GeBi2Te4, two-dimensional structure, both in-plane lattice constants changed by +3% | r2SCAN (remark: doubtful) | E_vac − E_CBM 4.66 eV
vanadium aluminium carbide MAX phase | r2SCAN | average DOS within approximately ±0.2 eV of the Fermi level 0.548 states/eV per atom
tetragonal BaSrHfSnO6 (space group P42/mmc) | PBEsol | GH 98.80 GPa | Hill-averaged Young's modulus 246.7 GPa | stiffness matrix element C11 293.3 GPa | stiffness matrix element C12 116.8 GPa | stiffness matrix element C13 83.21 GPa
monoclinic Ga3AlP2As2 (space group Cm), +1.5% [001] uniaxial strain | HSEsol | theoretical minimum direct band gap 1.686 eV
trigonal WMoS3Se (space group P3m1) | PBE+D3(BJ) | CBM effective mass 0.66 m_e
Mn6GaAgN2 (space group Fm-3m) | PET-OMat-S (machine-learned potential) (remark: without LO-TO splitting) | highest Γ-point phonon frequency 544 cm⁻¹
P (space group Cmce) | SCAN | average DOS within approximately ±0.4 eV of the Fermi level 0.050 states/eV per atom
rhombohedral SnGe3C4 (space group R-3m) | PBE | heat of formation 0.63 eV per atom
Mg2SSe (space group P-4m2) | SevenNet-0 (machine-learned potential) | volume per atom 25.0 Å^3/atom
monoclinic InS (indium(II) sulfide) (space group C2/m) | AM05 | theoretical minimum direct band gap 1.422 eV; vs experimental value: InS (β, orthorhombic): smallest direct gap 2.58 eV
In3GaSe4 (space group P3m1), +1% uniaxial strain along [11-20] | SevenNet-l3i5+D3(BJ) (machine-learned potential) | volume per atom 28.6 Å^3/atom
monoclinic Y2FeSi2 (space group C2/m) | PBE | total magnetic moment per atom 0.00 μB per atom
trigonal Na2Li2TeSe3 (space group P3m1), at a pressure of 1 GPa | r2SCAN | volume per atom 23.1 Å^3/atom
simple cubic elemental bismuth (space group Pm-3m) | PBE | average DOS within approximately ±0.2 eV of the Fermi level 0.563 states/eV per atom | ⟨vF⟩ 16.49 10⁵ m/s
orthorhombic NiAl2 (space group Immm), -2.4% equibiaxial strain in (001), other strain components zero | r2SCAN | average DOS within approximately ±0.2 eV of the Fermi level 0.249 states/eV per atom | ⟨vF⟩ 7.515 10⁵ m/s | strain-induced change in total energy 14.72 meV per atom | mean biaxial stress (tension positive) -7.739 GPa
tetragonal HgFI (space group P-4m2) | SevenNet-l3i5+D3(BJ) (machine-learned potential) | volume per atom 28.3 Å^3/atom